Crystal & Case & Theory & Result \\
\hline
Cp adsorbed on Al/Ni-terminated NiAl(110) precovered with 2.1 I per nm² & 0.94 nm² cell & rev-vdW-DF2 & closest C(ads)–Ni(surf) contact 2.15 Å; closest C(ads)–Al(surf) contact 2.14 Å; longest carbon-carbon bond length in the adsorbate 1.48 Å \\
HCO adsorbed on Ni-terminated δ-Ni2Si(100) (axes b < a < c) & - & rev-vdW-DF2 & closest C(ads)–Ni(surf) contact 1.86 Å; closest O(ads)–Ni(surf) contact 1.97 Å; C–H bond length in the adsorbate 1.12 Å; C–O bond length in the adsorbate 1.25 Å \\